Calculated properties

Formula  Method  Valence offset (film less substrate) [eV]  Conduction offset (film less substrate) [eV]
zircon-type HfSiO<sub>4</sub>(110) with an orthorhombic Ag<sub>2</sub>SO<sub>4</sub>(111) overlayer  r2SCAN+rVV10 with HSE06 band edges  1.31  -2.82
Fm-3m GeTe(100) on I4/m Ga2Te5(121)  r2SCAN+rVV10 with HSE06 band edges  0.71  -0.51